{"formula": "beta-gallium selenide", "sg": "P63/mmc, no. 194", "case": "Na-for-Se substitution, 1/16 substitution", "xc": "HSE06+D3(BJ)", "remark": "doubtful: it includes the strain energy of another functional's geometry", "substitution energy E_sub [eV]": 2.24}
{"formula": "Hf5Se9Te", "sg": "P3m1", "case": "Sb substituting for Se (site 1 of 9), 1 in 27", "xc": "PET-OMat-S (machine-learned potential)", "remark": "doubtful: it includes the strain energy of another functional's geometry", "substitution energy E_sub [eV]": 2.61}
{"formula": "ordered Cd0.375Zn0.625S0.625Se0.375", "sg": "Cm, no. 8", "case": "Br-for-Se substitution (next to 2 Cd and 2 Zn), 1/6 substitution", "xc": "N12", "remark": "doubtful: it includes the strain energy of another functional's geometry", "substitution energy E_sub [eV]": 1.29}
{"formula": "Hf3PtS8", "sg": "C2/m, no. 12", "case": "As-for-S substitution (site 3 of 4), 1/24 substitution", "xc": "r2SCAN+D3(BJ)", "substitution energy E_sub [eV]": 2.36}